Computed values

4H-SiC (space group P63mc), Sc on Si's site next to Sc on Si's site, 4H polytype, charge -1, spin 1/2, on the quasi-cubic site of Si and the quasi-cubic site of Si, about C1 symmetry, nucleus: C with 4 Si at 1.87 to 1.90 Å, 2.85 Å from the atom with the most spin by HSE => isotropic ¹³C hyperfine coupling a 15.5 MHz, axial ¹³C hyperfine coupling b (A∥ = a + 2b) 7.18 MHz, net spin on the atom (in its Voronoi cell) 0.063 electrons, net s spin on the atom (in its PAW sphere) 0.003 electrons, net p spin on the atom (in its PAW sphere) 0.038 electrons
cubic diamond (carbon), (O$_\text{C}$ + Mg$_\text{C}$) complex, charge -1, spin 1/2, about Cs symmetry, nucleus: C with 3 C at 1.48 to 1.50 Å and 1 Mg at 2.55 Å, with the most spin by HSE => isotropic ¹³C hyperfine coupling a 152 MHz, axial ¹³C hyperfine coupling b (A∥ = a + 2b) 77.8 MHz, net spin on the atom (in its Voronoi cell) 0.662 electrons, net s spin on the atom (in its PAW sphere) 0.035 electrons, net p spin on the atom (in its PAW sphere) 0.424 electrons